DFT results

Formula & Space group & Functional & Remark & Result \\
\hline
PrNiBi2 & P4/nmm & r2SCAN & 4f moments left out & net magnetization 0.00 Bohr magnetons per atom \\
LiW$_{4}$Si$_{9}$P$_{15}$ & P$\bar{3}$m1, #164 & r2SCAN+rVV10 & - & density ρ 4.48 g/cc; ΔE vs. competing phases 37 meV/atom; cohesive energy E$_{c}$ 4.83 eV per atom \\